Simulation summary

compound, case, theory, remark, result
"hydroxylated wurtzite ZnO(0001) with 5.6 bridging OH per nm², plus 7.4 HF per nm² adsorbed on it", 1.08 nm² surface cell, r2SCAN+rVV10, "a rebuilt layer, which a real surface needn't reach; from a provisional projection; the polar slab has an unscreened field", "initial mean ICOHP of intact Zn–O backbonds, surface Zn later bonded to 2 added F -1.72 eV; mean ICOHP of the intact Zn–O back bonds after modification, for surface Zn bonded to 2 added F -1.82 eV"
initially bare rutile TiO2(110) surface at HBr coverage of 5.2 nm⁻², 1.15 nm² surface cell, r2SCAN+rVV10, from a provisional projection; sensitive to the slab's thickness, "initial mean ICOHP of intact Ti–O backbonds, surface Ti later bonded to 1 added Br -4.71 eV; mean ICOHP of the intact Ti–O back bonds after modification, for surface Ti bonded to 1 added Br -4.29 eV"
reorganized form of the bare monoclinic HfO2 (001) facet after HF adsorption to a coverage of 5.7 nm⁻², 1.05 nm² surface cell, r2SCAN+rVV10, "a rebuilt layer, which a real surface needn't reach; from a provisional projection", "initial mean ICOHP of intact Hf–O backbonds, surface Hf later bonded to 1 added F -5.22 eV; mean ICOHP of the intact Hf–O back bonds after modification, for surface Hf bonded to 1 added F -4.74 eV"
"initially clean, siloxane-terminated α-quartz SiO2(0001) surface after adsorption of 4.9 HBr molecules per nm²", 1.44 nm² surface cell, r2SCAN+rVV10, "a rebuilt layer, which a real surface needn't reach; from a provisional projection", "initial mean ICOHP of intact Si–O backbonds, surface Si later bonded to 1 added Br -9.12 eV; mean ICOHP of the intact Si–O back bonds after modification, for surface Si bonded to 1 added Br -8.97 eV"
"S-substituted monoclinic ZrO2(-111) (5.3 O/nm² replaced, initially bare surface)", 1.33 nm² surface cell, r2SCAN+rVV10, from a provisional projection, "initial mean ICOHP of intact Zr–O backbonds, surface Zr later bonded to 2 added S -4.07 eV; mean ICOHP of the intact Zr–O back bonds after modification, for surface Zr bonded to 2 added S -4.20 eV"
surface obtained from bare a-InGaZnO4 by exchanging 1.7 O per nm² for 2 Br apiece, 1.16 nm² surface cell, r2SCAN+rVV10, from a provisional projection; one patch of a glass that a learned potential made, "initial mean ICOHP of intact Zn–O backbonds, surface Zn later bonded to 1 added Br -1.87 eV; mean ICOHP of the intact Zn–O back bonds after modification, for surface Zn bonded to 1 added Br -1.81 eV"
"hydroxylated bixbyite In2O3(111), with 3.4 bridging OH per nm², after replacing 2.3 OH per nm² by Cl", 1.78 nm² surface cell, r2SCAN+rVV10, from a provisional projection, "initial mean ICOHP of intact In–O backbonds, surface In later bonded to 1 added Cl -3.46 eV; mean ICOHP of the intact In–O back bonds after modification, for surface In bonded to 1 added Cl -3.53 eV"
surface obtained from bare a-Al2O3 by exchanging 0.9 O per nm² for 2 Cl apiece, 1.11 nm² surface cell, r2SCAN+rVV10, "a rebuilt layer, which a real surface needn't reach; from a provisional projection; one patch of a glass that a learned potential made", "initial mean ICOHP of intact Al–O backbonds, surface Al later bonded to 1 added Cl -5.87 eV; mean ICOHP of the intact Al–O back bonds after modification, for surface Al bonded to 1 added Cl -5.65 eV"
"hydroxylated β-Ga2O3(010), with 5.8 terminal OH and 5.8 bridging OH per nm², after replacing 0.7 OH per nm² by Cl", 1.37 nm² cell, r2SCAN+rVV10, from a provisional projection, "initial mean ICOHP of intact Ga–O backbonds, surface Ga later bonded to 1 added Cl -4.88 eV; mean ICOHP of the intact Ga–O back bonds after modification, for surface Ga bonded to 1 added Cl -4.79 eV"
"initially bare MgO(100) after substitution of 5.7 O per nm², each by 2 Cl", 1.41 nm² surface cell, r2SCAN+rVV10, "a rebuilt layer, which a real surface needn't reach; from a provisional projection", "initial mean ICOHP of intact Mg–O backbonds, surface Mg later bonded to 1 added Cl -1.41 eV; mean ICOHP of the intact Mg–O back bonds after modification, for surface Mg bonded to 1 added Cl -1.45 eV"
initially clean bixbyite Y2O3(111) after adsorption of 3.1 HF/nm², 1.94 nm² surface cell, r2SCAN+rVV10, from a provisional projection, "initial mean ICOHP of intact Y–O backbonds, surface Y later bonded to 1 added F -3.81 eV; mean ICOHP of the intact Y–O back bonds after modification, for surface Y bonded to 1 added F -3.43 eV"
"initially bare NiO(100) after substitution of 5.8 O per nm², each by 2 Cl", 1.38 nm² surface cell, r2SCAN+rVV10, "a rebuilt layer, which a real surface needn't reach; from a provisional projection", "initial mean ICOHP of intact Ni–O backbonds, surface Ni later bonded to 1 added Cl -1.73 eV; mean ICOHP of the intact Ni–O back bonds after modification, for surface Ni bonded to 1 added Cl -1.83 eV"